DFT results

[HSE] interstitial O near the interface of amorphous SiO2 on amorphous InGaZnO4 (model 2), 4.0 Å into the amorphous InGaZnO4 from interface 2, bonded to 2 In + 1 Zn at charge +2, bonded to 2 In + 1 Zn at charge -2 (remark: one site in one model; the glass itself may hold the carrier; the defect moves or rebonds away from this site; not converged with the cell's size; this method missed its lab check): 0/-2 trap level above the valence band edge of amorphous InGaZnO4 = 1.87 eV, CTL (0/-2) depth below the a-InGaZnO4 CBM = 0.75 eV, 0/-2 trap level above the valence band edge of amorphous SiO2 = 2.60 eV, CTL (0/-2) depth below the a-SiO2 CBM = 4.87 eV